Calculated properties

Rb2O6IBr (R3m) was studied in PBEsol, where its bulk modulus equals 21 GPa.
Within PBEsol, the (001) face of rutile WO2 (P42/mnm) (film 6.7 angstroms in thickness) is found to have a surface energy of 1.86 J/m².